Simulation summary

the gas-phase reaction Co(dmae)2 → Co(dmae) + dmae (dmae: 2-dimethylaminoethoxo) was studied in a collision-limit estimate on ωB97M-V//PBE0-D3(BJ) (remark: not checked against measurements), where its log10 of an upper bound on the high-pressure rate constant in s⁻¹ (200 °C) equals -29.6, its log10 of an upper bound on the high-pressure rate constant in s⁻¹ (300 °C) equals -20.5 and its log10 of an upper bound on the high-pressure rate constant in s⁻¹ (400 °C) equals -14.1.
the gas-phase reaction HCl + cyclo[OSiH2OSiH2] → HOSiH2OSiH2Cl (second reactant: a molecular model of a siloxane ring of two Si; surface modeled: silica) was studied in ωB97M-V//ωB97X-D3(BJ) (remark: not checked against measurements; part of the path wasn't followed, so the barrier may be higher), where its activation enthalpy at 298 K (from separated reactants, singlet path) equals 36.1 kJ/mol.
erbium-doped ZrO2, monoclinic P21/c polymorph, 12.5% cation-site substitution, 3.12% of O sites vacant as compensation (fully relaxed, single Zr28Er4O62 SQS) was studied in DFT-r2SCAN (remark: not checked against measurements), where its mean optical permittivity equals 4.69.
Within r²SCAN+rVV10 on rescaled r²SCAN geometries, N trapped at a vacancy in Rh (Fm-3m, #225) (remark: not checked against measurements) is found to have a log10 of the vacancies per host atom needed to trap half of the N (100 °C) of -13.2, a log10 of the vacancies per host atom needed to trap half of the N (400 °C) of -7.6 and a log10 of the vacancies per host atom needed to trap half of the N (800 °C) of -5.1.
Within vdW-DF2, AuMe3(PMe3) adsorbed on bare Cu(111) (adsorbed without dissociation, 0.67/nm²) (remark: the same calculation in r2SCAN+rVV10 missed its lab check) is found to have an adsorption energy (negative if bound) of -0.75 eV.
The reaction OH* + Si(nBu)(OH)3 → C4H11O3Si* + H2O (Si(nBu)(OH)3 = butyltrihydroxysilane) on amorphous Al2O3 with 7.2 OH per nm² (1.11 nm² cell, gas at 10 Pa) was studied in transition-state theory on rev-vdW-DF2//r²SCAN+rVV10 (remark: not checked against measurements; one patch of a glass that a learned potential made; the slab has a lower form; with estimated vibrations), where its Arrhenius activation energy of desorption of the gaseous product (250 °C) equals 0.85 eV and its log10 of the rate constant of desorption of the gaseous product in s⁻¹ (250 °C) equals 8.0.
The reaction N-H* + Hf(MeCp)2Me2 → N-Hf(MeCp)Me2* + MeCpH (Hf(MeCp)2Me2 = dimethylbis(methylcyclopentadienyl)hafnium) on AlN(0001), with NH2 on three in four of the top Al atoms and NH3 on the rest (1.00 nm² cell, gas at 10 Pa) was studied in transition-state theory on HSE06-D3(BJ)//r²SCAN+rVV10 (remark: r2SCAN+rVV10 missed its lab check on sticking probabilities; a higher saddle may lie on the way; a lower path may exist; crowded by its periodic images; the polar slab has an unscreened field; with estimated vibrations), where its log10 of the net rate per site in s⁻¹, ignoring competing reactions (150 °C) equals -23.4, its log10 of the net rate per site in s⁻¹, ignoring competing reactions (250 °C) equals -19.3, its log10 of the net rate per site in s⁻¹, ignoring competing reactions (350 °C) equals -16.6 and its log10 of the net rate per site in s⁻¹, ignoring competing reactions (450 °C) equals -14.5.
A Sn-vacancy complex (Sn_Ge–V_Ge) in Ge (net spin moment: 1 μB for charge -1, 0 μB for charge -2) was studied in HISS (remark: it has rearranged away from the named sites; depends on the cell's size; such values missed their lab check), where its emission width at 0 K (electron capture at charge -1) equals 0.06 eV and its emission width at 0 K (hole capture at charge -2) equals 0.05 eV.
Within ωB97X-D3(BJ), the transition state of the gas-phase ligand exchange Cu(iPr-amd) + Al(CH3)2Cl → CuCl + Al(iPr-amd)(CH3)2 (singlet path, step 2 of 2; iPr-amd: N,N'-diisopropylacetamidinate) is found to have a Al-N distance (bond that the reaction forms) of 1.91 Å and a Al-N Mayer bond order (bond that the reaction forms) of 0.88.
Within DFT-r2SCAN, a Ga atom (neighbours O at 1.88, 1.91, 1.94, 1.95 and 1.96 Å; nearest metal Ga at 2.83 Å; 2.47 Å from the defect) at interstitial H (charge +1; as a hydroxyl; nearest metals Ga at 2.4 Å, Ga at 2.5 Å, Ga at 3.0 Å, Ga at 3.3 Å and Ga at 3.4 Å) in amorphous Ga2O3 (remark: such values missed their lab check; a learned potential made the glass) is found to have a quadrupole coupling C_Q of ⁷¹Ga of 16.7 MHz and a field-gradient asymmetry η of 0.51.
CH3O* on Co/Si-terminated CoSi2(110) was studied in r²SCAN+rVV10//rev-vdW-DF2 (remark: the same calculation in rev-vdW-DF2 missed its lab check), where its formation energy (against CH4(g), H2O(g) and H2(g)) equals -0.16 eV.
Within ωB97X-D3(BJ), gaseous SiMe(OMe)⁺ (doublet, cation of: methoxo(methyl)silicon) is found to have a Hirshfeld charge on the Si atom of 0.74 e, a Hirshfeld charge on the methyl ligand of 0.17 e, a Hirshfeld charge on the methoxo ligand of 0.09 e, a Hirshfeld spin population on the Si atom of 0.67, a Hirshfeld spin population on the methyl ligand of 0.21 and a Hirshfeld spin population on the methoxo ligand of 0.12.
Within PBE0-D3(BJ), the gas-phase reaction TiCp2Cl2 + H2 → TiCp2HCl + HCl (remark: not checked against measurements) is found to have an activation enthalpy at 298 K (one step, from separated reactants) of 121.1 kJ/mol and an activation entropy at 298 K and 1 bar (one step, from separated reactants) of -119 J/(mol K).
The reaction [C2H3O2]* + Ru(EtCp)2 → EtCp* + [C2H3O2]Ru(EtCp)* (Ru(EtCp)2 = bis(ethylcyclopentadienyl)ruthenium) at a full inhibitor layer of acetic acid (bound by AcOH → C2H3O2* + ½ H2; 7.4 per nm²) on bare (110) face of tungsten (1.48 nm² supercell, gas pressure 10 Pa) was studied in transition-state theory on r²SCAN+rVV10 (remark: not checked against measurements; from a constrained structure, not a true saddle; the final products' energy is unknown; with estimated vibrations), where its log10 of the net rate per site in s⁻¹, ignoring competing reactions (150 °C) equals -109.2, its log10 of the net rate per site in s⁻¹, ignoring competing reactions (250 °C) equals -88.7 and its log10 of the net rate per site in s⁻¹, ignoring competing reactions (350 °C) equals -74.7.
The reaction EtOH → C2H5O* + H* (by C-H scission, with further changes of bonds; EtOH = ethanol) on pristine C54-TiSi2(001) (1.57 nm² supercell, gas pressure 10 Pa) was studied in transition-state theory on r²SCAN+rVV10 (remark: this method missed its lab check on sticking probabilities; the slab has a lower form; with estimated vibrations), where its log10 of the prefactor of the reaction from the adsorbed state in s⁻¹ (250 °C) equals 12.9 and its log10 of the rate constant of the reaction from the adsorbed state in s⁻¹ (250 °C) equals 1.6.
A free-standing 1.34 nm thick (110) film of Mo (Im-3m, #229) (6-layer slab at 300 K, current in the [1-1-1] direction) was studied in DFT-r2SCAN (remark: not checked against measurements), where its ballistic conductance per width (Fermi level shifted by -0.2 eV) equals 22.0 G₀/nm, its ballistic conductance per width (Fermi level shifted by -0.1 eV) equals 22.1 G₀/nm, its ballistic conductance per width (Fermi level shifted by +0.1 eV) equals 24.3 G₀/nm and its ballistic conductance per width (Fermi level shifted by +0.2 eV) equals 26.1 G₀/nm.